Calculated properties

| Formula | Case | Functional | Remark | Result |
|---|---|---|---|---|
| cleavage of N2H4* into NH2NH* and H* on the (111) face of rhodium predosed with 2.5 Me-amd per square nanometre | 1.57 nm² cell, Me-amd: N,N'-dimethylacetamidinate | rev-vdW-DF2 | this method missed its lab check on clean surfaces' barriers | Ea from the adsorbed reactant 0.78 eV; Ea of the reverse step, with the products adsorbed apart as the reference 1.18 eV |
| N2H4* decomposition to 2 NH2* on the (10-15) surface of ruthenium already carrying 1.8 cyclopentadienyl (Cp) groups per square nanometer | A = 1.69 nm² | r²SCAN+rVV10//rev-vdW-DF2 | the same calculation in rev-vdW-DF2 missed its lab check on clean surfaces' barriers | Ea from the adsorbed reactant 0.32 eV; Ea of the reverse step, with the products adsorbed apart as the reference 2.83 eV |
| elementary step CH3CH2I* → CH3CHI* + H* on C6H6-covered Mo(110) with 1.7 preadsorbed C6H6 per nm² | A = 1.75 nm² | optB88-vdW//rev-vdW-DF2 | the same calculation in rev-vdW-DF2 missed its lab check on clean surfaces' barriers; only an estimate, as no saddle converged; a reactant or product has no intact minimum; further bonds break past the saddle | Ea from the adsorbed reactant 0.26 eV |
| elementary step CH3CH2OH* → CH2CH2OH* + H* on PF3-covered Ir(111) with 2.9 preadsorbed PF3 per nm² | A = 1.03 nm² | RPBE//rev-vdW-DF2 | - | Ea from the adsorbed reactant 1.07 eV; Ea of the reverse step, with the products adsorbed apart as the reference 0.72 eV; change in transition-state energy from the clean surface, with both energies relative to the gas 0.11 eV |